Calculated properties

1. the aqueous cleavage of the Si-Br bond of Si(SiH3)3-Br (a cluster model of silicon after a halogen's etch) by water (helped by NH3), 3 further explicit waters, etchant at 1 mol/L, direct path with no adduct: PBE0-D3(BJ)/SMD//B3LYP-D4 (remark: this method missed its lab check; no saddle was found, so a constrained structure stands in for it) Gibbs free energy of the transition state (Si–O formation, Si–Br cleavage and H transfer) relative to the separated reactants at 25 °C 31.9 kJ mol⁻¹
2. Sn-O bond-breaking step in wet etching of a tin-oxo resist by aqueous H2SO4 (cluster model Sn(CH3)(OH)2-OSn(OH)2CH3), 1 M pre-complexed etchant, +3 explicit H2O, new metal-ligand bond forms first: LC-ωPBE-D3(BJ)/SMD//B3LYP-D4 (remark: this method missed its lab check; the metal has fewer neighbors than in many solids, so may react far more easily than its film; the metal may hold too few waters; ωB97M-V's barriers on metals are below measured ones; forms with a further bridge, which can be much lower, were left out) ΔG‡(25 °C, largest rise from reactants or any earlier minimum) 27.8 kJ mol⁻¹, log10(k_Eyring/s⁻¹) per bond at 25 °C with 1 mol/L pre-associated etchant 7.9
3. the reaction Al(hfac)(CH3)* → Al(hfac)* + CH3* on Rh(211), hfac: hexafluoroacetylacetonate: harmonic transition-state theory on rev-vdW-DF2 (remark: this method missed its lab check on barriers) log10(k1/s⁻¹), forward step, T = 200 °C 12.7, log10(k1/s⁻¹), forward step, T = 300 °C 12.7, log10(k1/s⁻¹), forward step, T = 400 °C 12.8, base-10 logarithm of the per-site reverse rate constant in s⁻¹ at 300 °C and unit coverages 8.3
4. amorphous ternary oxide containing indium and gallium in a mole ratio of 2 to 1, O atom (bonded to 3 In and 1 Ga at 1.96 to 2.39 Å), non-defective cell, melt-quench realization 1: HSE06 on r²SCAN geometries (remark: such values missed their lab check; a learned potential made the glass) ¹⁷O quadrupolar coupling constant C_Q 4.24 MHz
5. amorphous Si3N4 with 4.3 NH2 and 4.3 NH per nm², (cyclopentadienyl)tris(dimethylamido)hafnium adsorbed on a full inhibitor layer of butyltrihydroxysilane (bound by Si(nBu)(OH)3 + NH2* → SiC4H11O3* + NH3; 3.4 per nm²), 1.16 nm² cell: transition-state theory on optB88-vdW//r²SCAN+rVV10 (remark: not checked against measurements; one patch of a glass that a learned potential made; the slab has a lower form; with estimated vibrations) log10 of the rate constant for non-dissociative desorption in s⁻¹ at 150 °C 8.1, log10 of the rate constant for non-dissociative desorption in s⁻¹ at 250 °C 10.2, log10 of the rate constant for non-dissociative desorption in s⁻¹ at 350 °C 11.6
6. CH3C(O)CC(CH3)O* → CH3C(C)O* + CH3CO* on Ru/Si-terminated RuSi(110) with the CsCl structure: rev-vdW-DF2 (remark: this method missed its lab check) activation energy from the adsorbed reactant 1.01 eV
7. surface reaction CCN* → C2* + N* on the Si-terminated IrSi(011) surface (axes b < a < c): harmonic transition-state theory on RPBE//rev-vdW-DF2 (remark: a much lower path may exist) log10(k1/s⁻¹), forward step, T = 200 °C -16.6, log10(k1/s⁻¹), forward step, T = 300 °C -11.5, log10(k1/s⁻¹), forward step, T = 400 °C -7.8, base-10 logarithm of the per-site reverse rate constant in s⁻¹ at 300 °C and unit coverages 1.1
8. gas-phase ion-pair formation e⁻ + TiCl3(OPh) → TiCl3⁻ + OPh⁺ + e⁻: PBE0-D3(BJ)//ωB97X-D3(BJ) (remark: not checked against measurements) thermodynamic energy threshold E_thr at 0 K 9.84 eV
9. V_O + N near the interface of a-SiO2 on a-InGaZnO4, 0.7 Å deep in a-InGaZnO4, measured from interface 2: r2SCAN meta-GGA (remark: one site in one model; shallow levels aren't counted) equilibrium trap charge state with EF at Ev of a-InGaZnO4 2 e, stable charge state at the CBM of amorphous InGaZnO4 -1 e
10. dimerized Si(100)-(2×1) surface saturated with one H atom per dimer atom, reaction Si-H* + Hf(MeCp)2Me(OMe) → Si-Hf(MeCp)2(OMe)* + CH4 (Hf(MeCp)2Me(OMe) = methoxo(methyl)bis(methylcyclopentadienyl)hafnium), 10 Pa gas pressure, 1.18 nm² cell: transition-state theory on rev-vdW-DF2//r²SCAN+rVV10 (remark: this method missed its lab check on sticking probabilities; with estimated vibrations) Ea(from adsorbed state, 250 °C) in the Arrhenius rate law 1.29 eV, log10(k/s⁻¹) from the adsorbed state at 250 °C 0.8, decadic logarithm of the reverse reaction rate constant, k in s⁻¹, at 250 °C 1.4, log10 of the reactive sticking coefficient at 250 °C -12.5
11. monoclinic HfO2 (space group P21/c, monoclinic), N_i–Si_Hf center, charge 0, spin 1/2, about C1 symmetry, nucleus: N with 1 O at 1.33 Å, 1 Si at 1.87 Å and 2 Hf at 2.32 to 2.77 Å, part of the defect and with the most spin: HSE06 hybrid DFT (remark: this charge is never the stable one) principal component of A(¹⁴N) with the smallest absolute value -8.03 MHz, principal component of A(¹⁴N) with the second-largest magnitude -10.2 MHz, ¹⁴N hyperfine A-tensor eigenvalue with the largest absolute value 104 MHz, core-polarization correction to the ¹⁴N Fermi-contact hyperfine coupling -37.5 MHz
12. gaseous WO2HBr: PBE0-D3(BJ) r(W-O) between the central atom and the ligand 1.686 Å, r(W-H) between the central atom and the ligand 1.709 Å, r(W-Br) between the central atom and the ligand 2.396 Å, IAO charge on the central W 1.57 e, QTAIM charge on the central W 2.53 e
13. an isolated pair of neutral Ne and Xe atoms, lowest electronic state found, classical scattering by the repulsive part of the potential, by centre-of-mass energy: scalar-relativistic MP2 (remark: the same calculation in r2SCAN missed its lab check on noble gases' repulsion below 80 eV) σMT(E = 100 eV) 3.62 Å², σMT(E = 300 eV) 2.16 Å², σMT(E = 1000 eV) 1.07 Å²
14. the product complex of the gas-phase ligand exchange RhCl(PF3)2 + Si2H6 → RhH(PF3)2 + SiH3SiH2Cl, singlet: PW6B95-D3(BJ)//ωB97X-D3(BJ) (remark: not checked against measurements) ΔH(298 K) relative to separated reactants -138.0 kJ mol⁻¹
15. (CH3)3CN* on Si-terminated tetragonal WSi2(112), simulation cell of 1.24 nm² in the surface plane: optB88-vdW//rev-vdW-DF2 (remark: not checked against measurements) integral formation energy per adsorbate at 0.8 nm⁻² coverage, vs. CH4(g), NH3(g) and H2(g) 1.64 eV, integral formation energy per adsorbate at 1.6 nm⁻² coverage, vs. CH4(g), NH3(g) and H2(g) 1.66 eV, integral formation energy per adsorbate at 2.4 nm⁻² coverage, vs. CH4(g), NH3(g) and H2(g) 1.83 eV, integral formation energy per adsorbate at 3.2 nm⁻² coverage, vs. CH4(g), NH3(g) and H2(g) 1.91 eV, integral formation energy per adsorbate at 4.0 nm⁻² coverage, vs. CH4(g), NH3(g) and H2(g) 2.33 eV
16. 4H-SiC, N_i defect, 4H structure, net charge -1: r2SCAN meta-GGA (remark: such values missed their lab check; the frozen core may make Si's shifts 10 to 20% too large) initial-state Si 2p core-level binding energy shift relative to the pristine crystal for an atom 1.6 Å from the defect center -1.05 eV, initial-state Si 2p core-level binding energy shift relative to the pristine crystal for an atom 1.9 Å from the defect center -0.36 eV, initial-state Si 2p core-level binding energy shift relative to the pristine crystal for an atom 2.2 Å from the defect center -0.58 eV, initial-state Si 2p core-level binding energy shift relative to the pristine crystal for an atom 2.3 Å from the defect center -0.64 eV, initial-state Si 2p core-level binding energy shift relative to the pristine crystal for an atom 2.9 Å from the defect center -0.50 eV, initial-state Si 2p core-level binding energy shift relative to the pristine crystal for an atom 3.2 Å from the defect center -0.23 eV
17. gas-phase reaction SiH3(NsBu2) → SiH3 + NsBu2: a collision-limit estimate on PBE0-D3(BJ) (remark: not checked against measurements) log₁₀ of the upper-bound high-pressure-limit rate coefficient in s⁻¹ at 200 °C -19.0, log₁₀ of the upper-bound high-pressure-limit rate coefficient in s⁻¹ at 300 °C -12.3, log₁₀ of the upper-bound high-pressure-limit rate coefficient in s⁻¹ at 400 °C -7.7
18. bare, unpassivated (001) surface of the C54 polymorph of TiSi2, surface Ti atom (bonded to 6 Si, and to 2 F of the adsorbate; level with the adsorbate-free surface's top heavy atom) beside intact adsorbed MoF6, adsorbed at an areal density of 0.64/nm²: r²SCAN ΔSCF on r²SCAN+rVV10 geometries (remark: its lab check passed, but had no case like this; the thin slab distorts; the surface is metastable, as it has a lower form; partly dissociated, with a bond stretched by over 18%; its calibration, in a metal, may not carry over; at best metastable, as a reacted form is lower; a bond of the surface opens) Ti 2p3/2 BE (vs. EF, one-point calibration to experiment) 454.34 eV
19. Ge(100)-(2×1), with one H on each dimer atom, (dimethylamino)trimethylsilane adsorbed, 1.28 nm² cell: rev-vdW-DF2//r²SCAN+rVV10 (remark: not checked against measurements) molecular adsorption energy (negative if bound) -0.44 eV
20. monoclinic ZrO2 (space group P21/c, monoclinic), Te_O defect, on O bonded to 3 Zr at 2.09 Å on average, magnetization 1 μB per cell at charge +1 and 0 μB per cell at charge 0: DD-r²SCAN (remark: it has rearranged away from the named sites; one charge is never the lowest (negative U); such values missed their lab check) ΔE_rel at q = +1, initial geometry q = 0 0.97 eV, S (q = +1, from the q = 0 geometry) 34, effective phonon energy ħΩ in charge state +1, along the +1/0 configuration coordinate 23 meV, ΔE_rel at q = 0, initial geometry q = +1 1.16 eV, S (q = 0, from the q = +1 geometry) 40, effective phonon energy ħΩ in charge state 0, along the +1/0 configuration coordinate 24 meV
21. an isolated pair of neutral Ti and Sr atoms, lowest electronic state found, relative to the separate atoms: scalar-relativistic ωB97M-V (remark: not checked against measurements) interaction energy ΔE_int at 2 Å 3.205 eV, interaction energy ΔE_int at 2.2 Å 1.869 eV, interaction energy ΔE_int at 2.4 Å 1.227 eV, interaction energy ΔE_int at 2.6 Å 0.951 eV
22. the reaction CH3N(CH2)CCHN(CH2)CH2* → CH3N(CH)CCHN(CH2)CH2* + H* on Ni-terminated δ-Ni2Si(100) (axes b < a < c): rev-vdW-DF2 (remark: this method missed its lab check) activation energy from the adsorbed reactant 0.51 eV
23. Si3Ge (P-4m2) with In on 6.25% of the Ge sites (7.5×10²⁰ cm⁻³), ordered alloy, periodic array of neutral dopants, at the undoped r2SCAN lattice, no spin-orbit coupling: LAK on r²SCAN geometries (remark: not checked against measurements) shift of the valence band maximum on doping, referenced to the host atomic cores 0.172 eV, fraction of spectral weight preserved at the valence band edge 89 %, projection of the VBM state onto In 6.6 %, host-core-aligned shift of the conduction band minimum (CBM) with doping 0.061 eV, band-unfolding weight of the CBM state 97 %, fraction of the conduction band edge state on indium 2.5 %
24. amorphous TiO2 film surface with an areal OH density of 4.1/nm², MoCl5 adsorbed on a full inhibitor layer of butylphosphonic acid (bound by BuPO3H2 + OH* → PC4H10O3* + H2O; 3.4 per nm²), less one molecule per cell,, lateral cell area: 1.46 nm²: HSE06-D3(BJ)//r²SCAN+rVV10 (remark: not checked against measurements; one patch of a glass that a learned potential made; the reference layer relaxed to a lower form) molecular adsorption energy (negative if bound) -1.31 eV